Simulation summary

monoclinic SnPtS4 [P2/m] | SevenNet-l3i5+D3(BJ) (machine-learned potential) | energy of formation: -0.5 eV/atom
rhombohedral AuAg [R-3m] | PBE | energy of formation: 0.0 eV/atom; vs lab value: Ag0.5Au0.5 (alloy, Fm-3m): formation enthalpy -0.95 kcal/mol (solid solution)
Sb2Se2Te [R3m], sheet, 1 layer | PBE+D3(BJ) | energy of formation: -0.1 eV/atom
Mg4H2O5 [P-3m1] | PBE+D3(BJ) | energy of formation: -2.4 eV/atom
Zn2SiGeP4 [I-4] | r2SCAN (remark: doubtful: it includes the strain energy of another functional's geometry) | energy of formation: -0.3 eV/atom
hexagonal NbSe2 [P63/mmc], isolated sheet, 1L nanosheet | LDA (remark: doubtful: it includes the strain energy of another functional's geometry) | energy of formation: -0.8 eV/atom
MgAg2 [Fd-3m] | WC | energy of formation: -0.1 eV/atom
cubic Cu3AgI4 [P-43m] | MACE-MPA-0 (machine-learned potential) | energy of formation: -0.3 eV/atom
TiN | PET-MAD-S 1.6 (machine-learned potential) | energy of formation: -2.0 eV/atom; vs lab value: formation enthalpy -1.74 eV/atom (NaCl type, 298 K)
monoclinic HfTaS2Te2 [P2/m] | MACE-MPA-0 (machine-learned potential) (remark: doubtful: it includes the strain energy of another functional's geometry) | energy of formation: -0.9 eV/atom
tetragonal MnFe2Co [P4mm] | MACE-MPA-0 (machine-learned potential) | energy of formation: 0.0 eV/atom
orthorhombic ordered Hf0.75Zr0.25Al3 [Amm2] | SevenNet-0 (machine-learned potential) | energy of formation: -0.4 eV/atom
Na2TaNbO6 [Fm-3m] | PBE | energy of formation: -2.6 eV/atom
wurtzite MgTe | PBE+D3(BJ) | energy of formation: -0.8 eV/atom; vs lab value: formation enthalpy -208 kJ/mol (wurtzite (B4), 298 K)
rhombohedral ordered Mg0.5Zn0.5O [R-3m] | MACE-MPA-0 (machine-learned potential) | energy of formation: -2.1 eV/atom
rhombohedral ordered Cd0.5Zn0.5S [R3m] | PW91 | energy of formation: -0.7 eV/atom